* YPdAs2 in P4/nmm: DFT-PBEsol elastic constant C33 142.9 GPa, elastic constant C44 46.93 GPa, Poisson's ratio (Hill average) 0.306, longitudinal speed of sound in a polycrystal 4.511 km/s, transverse speed of sound in a polycrystal 2.384 km/s, elastic Debye temperature 297.8 K
* YV2O6 in C2/m: DFT-PBEsol calculated band gap 0.00 eV